Crystal & Space group & Functional & Orbital moment μ$_{L}$ of V for spins parallel to the a axis [μ_B] & Orbital moment μ$_{L}$ of Cr for spins parallel to the a axis [μ_B] & Orbital moment μ$_{L}$ of Mn for spins parallel to the a axis [μ_B] & Orbital moment μ$_{L}$ of Si for spins parallel to the a axis [μ_B] \\
\hline
VCrMnSi & F-43m & r2SCAN with spin–orbit coupling & -0.011 & 0.007 & 0.018 & 0.003 \\